Simulation summary

Crystal  Space group  System  Functional  50% quantile of the κL-weighted phonon frequency distribution [cm^-1]  90% quantile of the κL-weighted phonon frequency distribution [cm^-1]
MgGe(PO4)2  C2/m  at 300 K  r²SCAN  108  257
NiInCr4Se8  F-43m  at 300 K  r²SCAN  44  110
tetragonal thorium nitride chloride  No. 129  at 300 K  r²SCAN  84  431
cubic Ge₃P₄  No. 215  at 600 K  r²SCAN  77  138
tetragonal Al₂SnTe  No. 122  at 600 K  r²SCAN+rVV10  37  82
orthorhombic Sr₃BCNCl₂  No. 62  at 300 K  r²SCAN  60  176
trigonal AgAsTeO₆  No. 163  at 600 K  r²SCAN  157  372
trigonal Th₂PON  No. 156  at 300 K  r²SCAN  60  116
DyPdBi  F-43m  at 300 K  r²SCAN  54  109
hexagonal Ho₃CuGeS₇  No. 173  at 300 K  r²SCAN  37  73
monoclinic Mg₂MoO₄(SeO₃)  No. 4  at 300 K  r²SCAN  44  178
orthorhombic ZnMnCrS₄  No. 74  at 300 K  r²SCAN  52  137
monoclinic KCeSiS₄  No. 4  at 600 K  r²SCAN+rVV10  32  182
orthorhombic Zn₂InTaN₄  No. 31  at 300 K  r²SCAN  60  149
monoclinic Ca₃Zn₂P₄  No. 12  at 300 K  r²SCAN  66  166
Cu2BeSiSe4  I-42m  at 300 K  r²SCAN  41  98
monoclinic La₂PN  No. 13  at 300 K  r²SCAN  38  121
monoclinic GeAsP  No. 5  at 300 K  r²SCAN+rVV10  38  82
Cu2ZnO4  I41/amd  at 600 K  r²SCAN  98  238
monoclinic silicon monoarsenide  -  at 300 K  r²SCAN+rVV10  61  132
Sr3Cu2O5  Immm  at 600 K  r²SCAN  78  240
CdBeSe2  I-42d  at 600 K  r²SCAN  33  123
orthorhombic AlWO₄  No. 65  at 300 K  r²SCAN+U  98  304
triclinic calcium pyroniobate  No. 2  at 300 K  r²SCAN  53  231